Simulation summary

Mg3HgZn4Se8 (space group P3m1); HSE06; cell parameter a: 4.135 angstrom; cell length c: 27.10 angstrom; mass density: 4.828 g/cm3; mean nearest-neighbor separation: 2.506 angstrom; minimum first-shell distance around Zn: 2.469 angstrom; longest Zn bond length in the first coordination shell: 2.513 angstrom
CdCoFe$_{14}$ (space group No. 65), +2.4% biaxial strain in the (001) plane; r2SCAN; cell parameter a: 5.967 angstrom; lattice parameter b: 8.451 angstrom; cell length c: 7.964 angstrom; mass density: 7.883 g/cm3; mean nearest-neighbor separation: 2.454 angstrom; minimum first-shell distance around Fe: 2.380 angstrom
V$_2$Mo$_2$C$_3$ (space group No. 160); r2SCAN; cell parameter a: 2.967 angstrom; cell length c: 28.91 angstrom; mass density: 7.452 g/cm3; mean nearest-neighbor separation: 2.079 angstrom; minimum first-shell distance around V: 2.011 angstrom; longest V bond length in the first coordination shell: 2.107 angstrom
FeMnNb (space group No. 74), +2% uniaxial strain along [100]; r2SCAN; cell parameter a: 4.765 angstrom; lattice parameter b: 4.838 angstrom; cell length c: 6.646 angstrom; mass density: 8.830 g/cm3; mean nearest-neighbor separation: 2.499 angstrom; minimum first-shell distance around Mn: 2.376 angstrom